Simulation summary

r2SCAN predicts that the 14 O atoms (those within 4 Å of the defect) at an O vacancy (charge 0; the missing O was bonded to 1 In, 1 Ga and 1 Zn; nearest metals Ga at 1.5 Å, Zn at 1.8 Å, In at 1.8 Å, In at 3.4 Å and Zn at 3.4 Å) in a-InGaZnO4 cooled at a rate of 3 × 10¹² K/s (remark: not checked against measurements; a learned potential made the glass) has a mean O 1s binding energy shift in the initial-state approximation, relative to the same atoms without the defect of 0.01 eV.